compound  space group  case  functional  result
Ti3Pt2NiGe3  P3m1  -  N12-SX  calculated direct band gap 1.774 eV
rhombohedral SnIn2SrO6  R3  calcium atom occupying a strontium lattice site, sublattice concentration 1/4  HSE  calculated maximum gap around the Fermi energy 3.081 eV; calculated energy gap between occupied and unoccupied states 3.081 eV